DFT results

According to BEEF-vdW, the (010) surface of Sc6AsS5 (C2/m) (5.5 Å film) (remark: doubtful: it includes the strain energy of another functional's geometry) has a surface energy per unit area of 1.04 J/m².
According to r²SCAN, the (0001) face of Sc4Ir2Rh (R-3m) (14.6-Å-thick slab) has a surface energy per unit area of 1.16 J/m².
At the MACE-MPA-0 (machine-learned potential) level, the (100) face of AgZn4 (C2/m) (11.8-Å-thick slab) shows a surface energy per unit area of 0.67 J/m².
At the GGA-PBEsol level, the (100) face of GdMn2Si2 (I4/mmm) (5.8-Å-thick slab) shows a surface energy per unit area of 2.28 J/m².
According to r²SCAN, the (101) face of VMo4Si3 (I4/mcm) (6.4-Å-thick slab) has a surface energy per unit area of 2.54 J/m².
At the PET-MAD-S 1.6 (machine-learned potential) level, the (11-20) face of AgZn2Ga (R3m) (8.7-Å-thick slab) shows a surface energy per unit area of 0.77 J/m².
According to GGA-PBEsol, the (110) face of CuZnAs (F-43m) (10.1-Å-thick slab) has a surface energy per unit area of 0.91 J/m².
According to GGA-PBEsol, the (110) surface of LiCaCoH6 (F-43m) (4.7 Å film) has a surface energy per unit area of 0.58 J/m².
At the GGA-PBEsol level, the (010) face of Co2Ge3 (C2/c) (4.9-Å-thick slab) shows a surface energy per unit area of 1.14 J/m².
According to LDA, the (001) face of NiZnAs (P4/nmm) (16.6-Å-thick slab) (remark: doubtful: it includes the strain energy of another functional's geometry) has a surface energy per unit area of 1.13 J/m².
At the HSE06 level, the (11-20) face of BaLaAu2Sn2 (P-3m1) (4.8-Å-thick slab) (remark: doubtful: it includes the strain energy of another functional's geometry) shows a surface energy per unit area of 0.84 J/m².
At the GGA-PBEsol level, the (110) face of Fe2CoNi4 (I4/mmm) (7.0-Å-thick slab) shows a surface energy per unit area of 2.71 J/m².
At the PET-OMAD-S (machine-learned potential) level, the (10-10) face of RhIn2 (P-62m) (19.2-Å-thick slab) shows a surface energy per unit area of 1.06 J/m².
According to HSE06, the (110) face of Sc5IrNi4 (P4/mmm) (4.4-Å-thick slab) (remark: doubtful: it includes the strain energy of another functional's geometry) has a surface energy per unit area of 1.37 J/m².
According to GGA-PBEsol, the (110) surface of Mg3TiNi4 (P4/mmm) (6.3 Å film) has a surface energy per unit area of 1.54 J/m².
According to r²SCAN, the (100) face of Y2Ni2Sn (P4/mbm) (7.3-Å-thick slab) has a surface energy per unit area of 1.43 J/m².
According to optPBE-vdW, the (100) face of Cu8Se (I4/mmm) (11.7-Å-thick slab) (remark: doubtful: it includes the strain energy of another functional's geometry) has a surface energy per unit area of 0.93 J/m².
According to GGA-PBEsol, the (100) face of MgSe2 (C2/m) (9.2-Å-thick slab) has a surface energy per unit area of 0.27 J/m².
According to r2SCAN+D3(BJ)-ATM, the (110) face of chalcopyrite CuBSe2 (7.4-Å-thick slab) has a surface energy per unit area of 0.43 J/m².
According to vdW-DF-cx, the (10-10) face of BaTaSe3 (P63/mmc) (6.1-Å-thick slab) (remark: doubtful: it includes the strain energy of another functional's geometry) has a surface energy per unit area of 0.44 J/m².
At the EAM (force field) level, the (100) surface of ZrPt8 (I4/mmm) (8.4 Å film) shows a surface energy per unit area of 2.18 J/m².
According to r²SCAN, the (10-10) face of BaRh2In (P63/mmc) (8.0-Å-thick slab) has a surface energy per unit area of 1.27 J/m².
According to r2SCAN+rVV10, the (10-10) face of YNi2Ge (P63/mmc) (10.5-Å-thick slab) has a surface energy per unit area of 2.21 J/m².
According to HSE06, the (100) face of MoPt4 (I4/m) (15.5-Å-thick slab) (remark: doubtful: it includes the strain energy of another functional's geometry) has a surface energy per unit area of 2.62 J/m².